First-principles data

rev-vdW-DF2 predicts that the transition state for diffusion of C into the Al-terminated γ-TiAl(110) surface (indices of the four-atom cell, 1.5 C atoms/nm², between its most stable site on the surface and that up to 2.15 Å deep) has a lower frequency of the two C modes orthogonal to the reaction coordinate in a rigid host of 444 1/cm and a vibrational wavenumber of C in the frozen host (upper of two modes normal to the path) of 653 1/cm.